## AgZnGa2 in Cmcm
GGA-PBEsol results
volume: 17.3 Å³ per atom

## Cs2LiCrH6 in No. 164, no spin
SOGGA results
volume: 16.0 Å³ per atom